Relaxed structures from a DFT study of the gas-phase oxidative addition Ir(hfac)(CO)2 + SiH4 → IrH(SiH3)(hfac)(CO)2; hfac: hexafluoroacetylacetonate

They can include metastable forms and fragments. Learned potentials proposed many of the starting structures.

A free molecule (7 C, 6 F, 5 H, 1 Ir, 4 O and 1 Si atoms, singlet), relaxed in ωB97X-D3(BJ):
24
pbc="F F F"
Ir -0.625 -0.765 -1.154
C -2.507 -0.142 -0.79
O -3.589 0.113 -0.586
C -0.817 -0.966 -2.986
O -0.904 -1.108 -4.113
H 0.842 -1.394 -1.348
O 0.262 1.258 -1.19
C 0.854 1.786 -0.227
C 1.002 1.3 1.088
H 1.561 1.899 1.802
C 0.431 0.109 1.527
O -0.25 -0.746 0.892
C 0.594 -0.291 3.012
F 1.314 0.601 3.711
F 1.206 -1.479 3.103
F -0.612 -0.392 3.591
C 1.471 3.163 -0.58
F 2.333 3.032 -1.598
F 2.128 3.717 0.451
F 0.501 4.011 -0.955
Si -1.202 -3.041 -0.956
H -0.512 -3.599 0.235
H -0.812 -3.833 -2.153
H -2.67 -3.233 -0.776
